DFT results

At the DFT-HSE06 level, Ti4IrRh (P4/mmm, tetragonal) shows a density of states within about 0.2 eV of the Fermi energy of 0.306 states/eV per atom.